Calculated properties

BaSr3Cu2O6 (space group C2); DFT (PBEsol); density of states within about 0.4 eV of the Fermi energy 0.134 states/eV per atom
beta-tin (space group I4$_1$/amd), (001) facet, 8.9 Å film; DFT (PBE); density of states within about 0.4 eV of the Fermi energy 0.575 states/eV per atom
orthorhombic C1 Mo1 N2 Ta2 (space group Amm2, #38); DFT (PBEsol); density of states within about 0.4 eV of the Fermi energy 0.192 states/eV per atom
Ir$_2$Rh$_3$NiAl$_6$ (space group Pmmm); r2SCAN meta-GGA; density of states within about 0.4 eV of the Fermi energy 0.351 states/eV per atom
HfTi$_3$N$_4$ (space group C2/m); DFT (PBEsol); density of states within about 0.4 eV of the Fermi energy 0.397 states/eV per atom
Na$_2$SeO (space group P4/mmm); LDA (VWN) (remark: doubtful: the average over energy may be far from the value at the Fermi level itself, and can even change the other way); density of states within about 0.4 eV of the Fermi energy 0.541 states/eV per atom
Co$_4$NiSi$_{10}$ (space group C2/m), neutral Si vacancy (site 3 of 5), 45-atom cell; r2SCAN meta-GGA; density of states within about 0.4 eV of the Fermi energy 0.295 states/eV per atom
RuRhAl$_2$ (space group P4/mmm), Pd-for-Rh substitution, 1 in 8; DFT (PBEsol) (remark: doubtful); density of states within about 0.4 eV of the Fermi energy 0.361 states/eV per atom
TiPtSe$_2$Te$_2$, Sb-for-Te substitution (next to 3 Ti) in a sheet, 1 in 8; DFT (PBEsol); density of states within about 0.4 eV of the Fermi energy 0.394 states/eV per atom
W$_3$Mo$_5$N$_8$ (space group P3m1); DFT (PBE); density of states within about 0.4 eV of the Fermi energy 0.387 states/eV per atom
Ti6BSi2 (space group P-62m); DFT-LDA; density of states within about 0.4 eV of the Fermi energy 0.711 states/eV per atom
Nb3CN2 (space group P-6m2), Hf substituting for Nb (next to 3 C and 3 N), 1 in 12; PW91; density of states within about 0.4 eV of the Fermi energy 0.425 states/eV per atom
Sc$_2$NiAl$_3$ (space group P$\bar{3}$m1); DFT (PBE); density of states within about 0.4 eV of the Fermi energy 0.394 states/eV per atom
TiSe (titanium monoselenide) (space group Pnma); r2SCAN meta-GGA; density of states within about 0.4 eV of the Fermi energy 0.579 states/eV per atom
ZrMoN$_2$ (space group P$\bar{6}$m2); DFT (PBEsol); density of states within about 0.4 eV of the Fermi energy 0.514 states/eV per atom
Ir$_2$Pd (space group I4/mmm), neutral Ir on the Pd site, 27-atom cell; DFT (PBE); density of states within about 0.4 eV of the Fermi energy 1.231 states/eV per atom
breithauptite (nickel antimonide), (11$\bar{2}$0) facet, 7.8 Å film; DFT (PBEsol); density of states within about 0.4 eV of the Fermi energy 0.593 states/eV per atom
In$_3$PSb$_2$ (space group P3m1); r2SCAN meta-GGA; density of states within about 0.4 eV of the Fermi energy 0.042 states/eV per atom
ZrTi$_2$ (space group P$\bar{6}$m2); rev-vdW-DF2; density of states within about 0.4 eV of the Fermi energy 1.233 states/eV per atom
Cr3Si-type Nb$_3$Sb; DFT (PBEsol); density of states within about 0.4 eV of the Fermi energy 0.717 states/eV per atom
SrPd$_3$Pt$_2$ (space group Cmmm); DFT (PBEsol); density of states within about 0.4 eV of the Fermi energy 0.756 states/eV per atom; mixing energy relative to SrPt$_5$ and SrPd$_5$ in the P6/mmm structure -32.64 meV/atom
W$_4$Ge$_3$Si$_5$ (space group Amm2); rev-vdW-DF2; density of states within about 0.4 eV of the Fermi energy 0.202 states/eV per atom
NaCl-type tin monophosphide, neutral P vacancy, 32-atom cell; DFT (PBE) (remark: doubtful); density of states within about 0.4 eV of the Fermi energy 0.391 states/eV per atom
TaNb$_7$C$_2$N$_2$ (space group Pm); DFT-LDA; density of states within about 0.4 eV of the Fermi energy 0.433 states/eV per atom
TiW$_2$SnS$_8$ (space group C2/m); r2SCAN+rVV10; density of states within about 0.4 eV of the Fermi energy 0.395 states/eV per atom
HfNbSnS6 (space group P3m1), Zr substituting for Hf, 1 in 4; r2SCAN+rVV10+SOC; density of states within about 0.4 eV of the Fermi energy 0.243 states/eV per atom
GeSiCSn (space group Pm), B-for-C substitution (next to 3 Si and 1 Sn), 16.7% B; DFT (PBE); density of states within about 0.4 eV of the Fermi energy 0.094 states/eV per atom
CoNi (space group R-3m), neutral Ni vacancy, 32-atom cell; r2SCAN meta-GGA; density of states within about 0.4 eV of the Fermi energy 1.015 states/eV per atom; spin polarization near E$_F$ -75.22 %; total spin moment m$_s$ of the cell 40.17 Bohr magnetons; maximum local spin moment 1.950 Bohr magnetons
ScAl$_3$ (scandium trialuminide) (space group P4/mmm), Ge-for-Al substitution (site 1 of 2), under -1.5% of biaxial strain in the (001) plane, 4.17% Ge; DFT-LDA; density of states within about 0.4 eV of the Fermi energy 0.320 states/eV per atom
HfNbS$_4$ (space group P$\bar{3}$m1); DFT (PBE); density of states within about 0.4 eV of the Fermi energy 0.341 states/eV per atom
Ta$_3$NbN$_4$ (space group Pm), Zr-for-Ta substitution (site 1 of 3), 16.7% Zr; r2SCAN meta-GGA; density of states within about 0.4 eV of the Fermi energy 0.257 states/eV per atom
Cr$_3$Si (trichromium silicide) (space group Pm$\bar{3}$n), neutral Cr vacancy, 32-atom cell; DFT (PBEsol); density of states within about 0.4 eV of the Fermi energy 0.725 states/eV per atom; total spin moment m$_s$ of the cell 0.036 Bohr magnetons; maximum local spin moment 0.029 Bohr magnetons